With HISS, we obtain for PrSr$_{2}$SbO$_{6}$ (space group No. 14) a computed ε(lowest unoccupied) − ε(highest occupied) of 4.713 eV and a maximum local spin moment of 1.888 μB.

With DFT (PBEsol), we obtain for F$_{\mathrm{O}}$ (next to 1 Fe and 3 Ti) in pseudobrookite-type iron dititanate (1 out of 30) a cell spin magnetic moment of 23 μB and a maximum local spin moment of 3.373 μB.

Calculations on a (0 0 1) slab of Cu$_{2}$Au (space group No. 141) (thickness t = 23.0 Å) with DFT (r2SCAN) yield a surface energy σ of 1.20 J/m2.

Calculations on Ti$_{5}$Si$_{4}$ (space group No. 92) with DFT-LDA yield an electronic DOS in a window of about ±0.4 eV centered on the Fermi energy of 0.654 states/eV per atom.

Calculations on Os$_{\mathrm{Fe}}^{×}$ in double perovskite OsFeCa$_{2}$O$_{6}$ (40 atoms/cell) with DFT (r2SCAN) (remark: doubtful) yield a cell spin magnetic moment of 24 μB and a maximum local spin moment of 3.976 μB.

With BLYP, we obtain for AuTa$_{2}$ (space group No. 69) an electronic DOS in a window of about ±0.4 eV centered on the Fermi energy of 0.654 states/eV per atom.

With r2SCAN+SOC, we obtain for Ta3Mo5 (space group P4/mmm) an electronic DOS in a window of about ±0.4 eV centered on the Fermi energy of 0.546 states/eV per atom.

With MACE-MPA-0 (machine-learned potential), we obtain for InCuPdTi (space group No. 216) a min. optical phonon freq. at Γ (imag. as negative) of 107.3 1/cm.

Calculations on Va$_{\mathrm{Ga}}^{×}$ in GaSc$_{3}$O$_{6}$ (space group No. 36) (40 atoms/cell) with B1WC yield a computed largest energy gap near the Fermi level of 3.406 eV, a computed ε(lowest unoccupied) − ε(highest occupied) of 1.887 eV, a cell spin magnetic moment of 3 μB and a maximum local spin moment of 0.655 μB.

Calculations on Cr$_{\mathrm{W}}^{×}$ in Cr$_{2}$W (space group No. 227) (24 atoms/cell) with DFT (PBEsol) yield an electronic DOS in a window of about ±0.4 eV centered on the Fermi energy of 1.275 states/eV per atom, a spin polarization near the Fermi level of 1.23 %, a cell spin magnetic moment of 3.03 μB and a maximum local spin moment of 1.887 μB.

With TM, we obtain for a (1 0 0) slab of Al$_{2}$Ti (space group No. 59) (thickness t = 6.2 Å) a computed energy gap of 0.00 eV.

With SevenNet-l3i5 (machine-learned potential), we obtain for Va$_{\mathrm{O}}^{×}$ (site 1 of 4) in Ti$_{5}$Ba$_{2}$O$_{9}$ (space group No. 123) (32-atom supercell, referenced to the pure elements) a formation enthalpy of 6.15 eV.

With DFT (r2SCAN), we obtain for Pd$_{3}$Co$_{4}$ (space group No. 71) an electronic DOS in a window of about ±0.2 eV centered on the Fermi energy of 0.760 states/eV per atom, a spin polarization near the Fermi level of -65.08 % and a maximum local spin moment of 2.038 μB.

Calculations on a (0 0 1) slab of Pt$_{6}$MnTi$_{5}$ (space group No. 71) (thickness t = 17.6 Å) with r2SCAN+rVV10 (remark: doubtful) yield a computed energy gap of 0.00 eV.

With DFT (r2SCAN), we obtain for a slab model of the (10$\bar{1}$0) surface of GaPdMg (~8 Å thick, indexed on the ordered crystal's axes, outermost Ga replaced by In) an electronic DOS in a window of about ±0.2 eV centered on the Fermi energy of 0.418 states/eV per atom.

With WC, we obtain for V$_{2}$BiAlO$_{8}$ (space group No. 2) (remark: doubtful) a m$_{e}$* of 2.00 m_0.

With DFT (r2SCAN), we obtain for AuLa$_{3}$S$_{6}$ (space group No. 2) a cell volume per atom of 26.0 Å³/atom.

Calculations on InRh$_{2}$Ba (space group No. 194) with DFT (r2SCAN) yield an electronic DOS in a window of about ±0.2 eV centered on the Fermi energy of 0.712 states/eV per atom.

Calculations on Va$_{\mathrm{Mn}}^{×}$ in MnCr$_{5}$Si$_{2}$ (space group No. 115) (32 atoms/cell) with DFT (r2SCAN) yield an avg. 1NN radial relaxation around the defect (+ outward, − inward) of -0.021 Å and a maximum host-atom displacement Δr$_{max}$ of 0.084 Å.

Calculations on a (1 0 0) slab of NaRbO (space group No. 129) (thickness t = 8.1 Å) with HLE17 yield an E$_{vac}$ − E$_{CBM}$ of 1.19 eV.

With DFT (PBEsol), we obtain for a neutral Ga vacancy (next to 3 As, 1 Ga, 1 In and 1 Sb) in InGa3AsSb3 (space group Cm) (32-atom cell) an electronic DOS in a window of about ±0.4 eV centered on the Fermi energy of 0.391 states/eV per atom.

With DFT (r2SCAN), we obtain for Zn substituting for Ti in half-Heusler TiPtGe (space group F-43m) (1 in 8) a unit cell dimension a of 5.954 Å, a mean dopant–neighbour distance over the 4 closest atoms of 2.615 Å and a change in cell volume per atom of 0.226 %.

With optB88-vdW, we obtain for a vanadium dopant on a Ti site in TiZr$_{2}$Si$_{2}$ (space group No. 127) (1 out of 6) (remark: doubtful: it includes the strain energy of another functional's geometry) a substitution energy of 0.52 eV.

Calculations on Cd2Sn4SeS5 (space group Amm2) with SevenNet-l3i5 (machine-learned potential) (remark: doubtful: it includes the strain energy of another functional's geometry) yield an E$_{form}$ of -0.44 eV atom⁻¹.